Calculated properties

At the r2SCAN level, LaPdNiSb2 (space group #129) shows a lattice constant a of 4.607 Å, a lattice constant c of 10.09 Å, a density of 8.491 g/cm³, a mean distance to the nearest neighbour of 2.737 Å and a shortest distance between two atoms of 2.508 Å.
According to r2SCAN, a boron atom occupying a nitrogen lattice site (B(N)) in Ba3CrN3 (space group #176) (site fraction 1/12) has a lattice constant a of 8.326 Å, a lattice constant c of 5.510 Å, a mean distance from the doped site to its nearest neighbour of 1.918 Å and a change in volume per atom of 1.614 %.
According to r2SCAN, an arsenic atom occupying a nitrogen lattice site (As(N)) (site 2 of 4) in Zr7C3N4 (space group #8) (site fraction 1/12) has a lattice constant a of 5.743 Å, a lattice constant b of 3.316 Å, a lattice constant c of 19.07 Å, a mean distance from the doped site to its 6 nearest neighbours of 2.557 Å and a change in volume per atom of 3.157 %.
At the r2SCAN level, a scandium atom occupying a strontium lattice site (Sc(Sr)) in SrCa2LaIr (space group #123) (Sc doping level: 25%) shows a lattice constant a of 5.736 Å, a lattice constant c of 5.492 Å, a mean distance from the doped site to its 12 nearest neighbours of 3.872 Å and a change in volume per atom of -2.549 %.